Task: estimate the spin-polarized r²SCAN+rVV10 on geometries relaxed without spin result for a shorted capacitor of polar (Pca21) Hf0.5Zr0.5O2 (001) between Si-ended MoSi2(001) electrodes (8 cation planes thick, ordered alloy, tetragonal MoSi2 strained to fit the film, abrupt single-domain model, polarization counted from cubic fluorite, polarized from bottom to top, with one O vacancy in the outermost layer at the bottom interface, one per 53 Å², neutral cell) (remark: not checked against measurements).
Answer: uncorrected vacancy formation energy referenced to O$_{2}$ at 0 K 4.23 eV